[MACE-MPA-0+D3(BJ) (machine-learned potential)] Hf2Se4IBr3 (P1): formation energy = -1.22 eV/atom
[SevenNet-l3i5 (machine-learned potential)] cubic Ca6SiGeO2 (Fm-3m): formation energy = -1.52 eV/atom
[r2SCAN meta-GGA] cubic Co4TiSc (F-43m): formation energy = -0.14 eV/atom
[DFT-LDA] orthorhombic TaGaO4 (Cmmm): formation energy = -2.80 eV/atom
[DFT-LDA] tetragonal Ga2SiSe (I-42d): formation energy = -0.21 eV/atom
[r2SCAN meta-GGA] rhombohedral GaLaSe2 (R-3m): formation energy = -1.46 eV/atom
[GGA-PBEsol] tetragonal PdTi5 (P4/mmm): formation energy = -0.19 eV/atom
[SOGGA11] ScInN2 (P4/nmm): formation energy = -0.73 eV/atom
[r2SCAN meta-GGA] orthorhombic Pt3MgO6 (Cmmm): formation energy = -1.16 eV/atom
[HSE06 hybrid DFT] orthorhombic Na2CsP (Pmmn): formation energy = -0.32 eV/atom
[PET-OMat-S+D3(BJ) (machine-learned potential)] monoclinic InNaCs2I4 (P2/m): formation energy = -1.42 eV/atom
[GGA-PBEsol] CaZn3O4 (P-43m): formation energy = -1.78 eV/atom
[SevenNet-0+D3(BJ) (machine-learned potential)] monoclinic AgRbCsSb (P2_1/m) (remark: doubtful: it relaxed to a cell whose proportions differ from the given one's by over 8%): formation energy = -0.38 eV/atom
[GGA-PBEsol] monoclinic Ta3NbAsBi3 (Cm): formation energy = 0.17 eV/atom
[HSE06 hybrid DFT] Hg4MnSe2Te3 (Imm2) (remark: not the ground state): formation energy = -0.37 eV/atom
[optPBE-vdW] trigonal GaGe2SbSe5 (P3m1): formation energy = -0.28 eV/atom